First-principles data

The reaction Ge-H* + SiH2Cl2 → Ge-SiH2Cl* + HCl on Ge(100)-(2×1):H with one H per dimer atom (supercell area 1.28 nm², p_gas = 10 Pa) was studied in transition-state theory on ωB97M-V//r2SCAN+rVV10 (remark: r2SCAN+rVV10 missed its lab check on sticking probabilities; with estimated vibrations), where its log10 of the net rate per site in s⁻¹ at 150 °C, for this reaction in the absence of competing ones equals -18.2, its log10 of the net rate per site in s⁻¹ at 250 °C, for this reaction in the absence of competing ones equals -14.6, its log10 of the net rate per site in s⁻¹ at 350 °C, for this reaction in the absence of competing ones equals -12.1 and its log10 of the net rate per site in s⁻¹ at 450 °C, for this reaction in the absence of competing ones equals -10.3.
the gas-phase addition pathway from Nb((CH3)3CN)(N(CH3)2)3 + H2O to Nb((CH3)3CNH)(N(CH3)2)3(OH) was studied in ωB97M-V//ωB97X-D3(BJ), where its Eckart transmission coefficient for the highest-energy transition state at 100 °C equals 3.6, its Eckart transmission coefficient for the highest-energy transition state at 200 °C equals 2.2, its Eckart transmission coefficient for the highest-energy transition state at 300 °C equals 1.7 and its Eckart transmission coefficient for the highest-energy transition state at 400 °C equals 1.5.